1. dehydrated amorphous SiO2 with strained, exposed Si sites and 1.4 free OH/nm², surface Si atom (bonded to H and 3 O; 1.4 Å below the adsorbate-free surface's top heavy atom) beside reacted SiH2I2 (split into HI2Si (on O) and H (on Si)), areal coverage of 0.69 per square nanometer: PBEsol ΔSCF on r2SCAN+rVV10 geometries (remark: its lab check passed, but had no case like this; one small patch, and a learned potential made the glass; the surface is metastable, as it has a lower form; other products may be lower) Si 2p3/2 core-level binding energy (CLBE, from the surface's pre-adsorption vacuum level, aligned to one measured peak) 108.27 eV, E_B(Si 2p3/2) − E_B(substrate Si 2p3/2) -0.30 eV
2. a-HfO2 with an OH site density of 6.7 sites/nm², inhibitor layer of 1,2,4-triazole (bound by triazole + OH* → C2H2N3* + H2O), surface cell area 1.19 nm²: rev-vdW-DF2//r2SCAN+rVV10 (remark: r2SCAN+rVV10 missed its lab check on layers' densities and losses; one patch of a glass that a learned potential made) incremental reaction energy per molecule from 0 to 0.8 molecules per nm² -0.36 eV, incremental reaction energy per molecule from 0.8 to 1.7 molecules per nm² -0.54 eV, incremental reaction energy per molecule from 1.7 to 2.5 molecules per nm² -0.10 eV, incremental reaction energy per molecule from 2.5 to 3.3 molecules per nm² -0.26 eV, incremental reaction energy per molecule from 3.3 to 4.2 molecules per nm² -0.11 eV, incremental reaction energy per molecule from 4.2 to 5 molecules per nm² 0.82 eV
3. bare Au(111), ordered monolayer of the phosphonic acid C4H11O3P (R-PO(OH)2 → RPO3H* + ½ H2, R = butyl), 3.92 molecules per nm², 2 per cell: rev-vdW-DF2 (remark: without the herringbone reconstruction) number of tail bonds in the gauche conformation 0 per cell, average number of molecule–surface bonds 2 per molecule, mean bond length between adsorbate O and surface Au 2.30 Å
4. amorphous In-Zn mixed oxide with a molar In-to-Zn ratio of 1:1, In atom (bonded to 5 O at 2.07 to 2.29 Å), melt-quench model no. 1, without defects: HSE06 on r2SCAN geometries (remark: such values missed their lab check, which had only other elements; a learned potential made the glass) C_Q (e²qQ/h) of ¹¹⁵In -241 MHz